First-principles data

We ran r2SCAN meta-GGA on ZrNi6Ga6 (space group Immm) and found that its ρλ product along the least favorable axis is 24.4 ×10⁻¹⁶ Ω m² and its transport spin polarization is -2 %. When Cu2In2Sn (space group C2/c) is calculated with r2SCAN meta-GGA, the ρλ product along the least favorable axis is 17.9 ×10⁻¹⁶ Ω m². When In6SnBi (space group P4/mmm) is calculated with r2SCAN meta-GGA, the ρλ product along the least favorable axis is 11.4 ×10⁻¹⁶ Ω m². We ran r2SCAN meta-GGA on Cu7Zn4Ge (space group P-1) and found that its ρλ product along the least favorable axis is 11.2 ×10⁻¹⁶ Ω m². When Ca2Mg3Ga (space group R-3m) is calculated with r2SCAN meta-GGA, the ρλ product along the least favorable axis is 15.5 ×10⁻¹⁶ Ω m². When NiRuGe (space group Cm) is calculated with r2SCAN meta-GGA, the ρλ product along the least favorable axis is 20.3 ×10⁻¹⁶ Ω m². We ran r2SCAN meta-GGA on Sr2CuNiN2 (space group Pmmm) and found that its ρλ product along the least favorable axis is 264 ×10⁻¹⁶ Ω m². We ran r2SCAN meta-GGA on TaMo6 (space group I4/mmm) and found that its ρλ product along the least favorable axis is 10.7 ×10⁻¹⁶ Ω m². When AgSn2 (space group I4/mcm) is calculated with r2SCAN meta-GGA, the ρλ product along the least favorable axis is 11.6 ×10⁻¹⁶ Ω m². When Sr2Pd6GeSb (space group C2/m) is calculated with r2SCAN meta-GGA, the ρλ product along the least favorable axis is 38.6 ×10⁻¹⁶ Ω m². We ran r2SCAN meta-GGA on La8CuAg2 (space group C2/m) and found that its ρλ product along the least favorable axis is 29.3 ×10⁻¹⁶ Ω m². When PdAg4Au4 (space group I4/mmm) is calculated with r2SCAN meta-GGA, the ρλ product along the least favorable axis is 17.6 ×10⁻¹⁶ Ω m². When Hf2TiPd4As4 (space group Pm) is calculated with r2SCAN meta-GGA, the ρλ product along the least favorable axis is 248 ×10⁻¹⁶ Ω m². We ran r2SCAN meta-GGA on La2Co2Zn (space group C2/c) and found that its ρλ product along the least favorable axis is 39.5 ×10⁻¹⁶ Ω m². We ran r2SCAN meta-GGA on ZnGa (space group P4/mmm) and found that its ρλ product along the least favorable axis is 6.52 ×10⁻¹⁶ Ω m². When La3Ni9Si2 (space group Immm) is calculated with r2SCAN meta-GGA, the ρλ product along the least favorable axis is 39.2 ×10⁻¹⁶ Ω m².